Computed values

LaCu₁₂Be intermetallic (Fm-3c, #226) was studied in r²SCAN, where its ΔE_f equals -0.10 eV per atom.

Within r²SCAN, Ce₂Pd₂Cd intermetallic (P4/mbm, #127) is found to have a ΔE_f of -0.72 eV per atom.

AgGaPoSe (I212121) was studied in r²SCAN+rVV10, where its ΔE_f equals -0.28 eV per atom.

BaRu2Ge2 (Fddd) was studied in r²SCAN, where its ΔE_f equals -0.54 eV per atom.